DFT (LDA) gives ReMoS3Se (P3m1) a density of states within about 0.2 eV of the Fermi energy of 0.402 states/eV per atom. DFT (PBE) predicts that Zr2VRu3Si3 (Amm2, orthorhombic) has a density of states within about 0.2 eV of the Fermi energy of 0.624 states/eV per atom, a spin polarization near EF of 21.48 % and a largest local magnetic moment (spin contribution) of 0.978 Bohr magnetons. LAK predicts that Ti4VCN4 (R3m, rhombohedral) has a density of states within about 0.2 eV of the Fermi energy of 0.457 states/eV per atom. PBE+D3(BJ) predicts that V2PAsS6 (Cm, monoclinic) has a density of states within about 0.2 eV of the Fermi energy of 0.511 states/eV per atom, a spin polarization near EF of 99.85 % and a largest local magnetic moment (spin contribution) of 1.807 Bohr magnetons. DFT (PBEsol) predicts that Ag3Cu3Sn2 (Pm, monoclinic) ((001)-plane biaxial strain: +0.8%) has a density of states within about 0.2 eV of the Fermi energy of 0.244 states/eV per atom, an elastic strain energy of 0.596 meV per atom and a direction-averaged in-plane stress σip (positive for tension) of 0.523 GPa. DFT (PBEsol) predicts that PdIn (Pm-3m, cubic) (-3% [110] uniaxial strain, lateral dimensions fixed) has a density of states within about 0.2 eV of the Fermi energy of 0.327 states/eV per atom, a ⟨vF⟩ of 10.86 10⁵ m/s, an elastic strain energy of 11.52 meV per atom and a σ_uniaxial (tensile > 0) of -7.008 GPa. TPSS predicts that RuCoNiSi6 (I4mm) has a density of states within about 0.2 eV of the Fermi energy of 0.363 states/eV per atom. DFT (LDA) gives ordered NiGe0.5Si0.5 (Pmc21, orthorhombic) ((001)-plane biaxial strain: -1.5%) a density of states within about 0.2 eV of the Fermi energy of 0.261 states/eV per atom, an elastic strain energy of 3.731 meV per atom and a direction-averaged in-plane stress σip (positive for tension) of -2.938 GPa.